Computed values

When vacancy-assisted Ru migration in HfB2 [P6/mmm, hexagonal] (on the Hf sublattice, in a pair with one Hf vacancy) is calculated with r2SCAN meta-GGA (remark: not checked against measurements; a lower path may be missing; activation energies built on it missed their lab check), the barrier to migration parallel to the (001) plane is 5.43 eV and the highest saddle-point energy for solute jumps, relative to the most stable solute–vacancy pair is 3.71 eV.
We ran RPBE on r2SCAN geometries on vacancy-assisted Ni migration in TaN [P-6m2, hexagonal] (on the Ta sublattice, in a pair with one Ta vacancy) (remark: not checked against measurements; a lower path may be missing; activation energies built on it missed their lab check) and found that its barrier to migration parallel to the (001) plane is 2.78 eV, its upper-bound activation energy for migration in three dimensions is 3.72 eV and its highest saddle-point energy for solute jumps, relative to the most stable solute–vacancy pair is 1.39 eV.
We ran optB86b-vdW on r2SCAN geometries on vacancy-assisted Cu migration in Zr [P63/mmc, hexagonal] (on the Zr sublattice, in a pair with one Zr vacancy) (remark: not checked against measurements) and found that its barrier to migration parallel to the (001) plane is 0.81 eV, its upper-bound activation energy for migration in three dimensions is 0.87 eV, its highest saddle-point energy for solute jumps, relative to the most stable solute–vacancy pair is 0.81 eV and its impurity–vacancy binding energy (positive if attractive) is 0.07 eV.
We ran RPBE on Ir vacancy hopping along the symmetric Σ3 (112)[1-10] tilt boundary in CsCl-structure IrAl (remark: not checked against measurements) and found that its migration barrier along [1-10] is 3.39 eV, its migration barrier along [11-1] is 3.57 eV, its minimum migration barrier over directions, relative to the bulk value is -0.85 eV and its migration barrier in the easiest direction minus the bulk's, plus the segregation energy is -0.63 eV.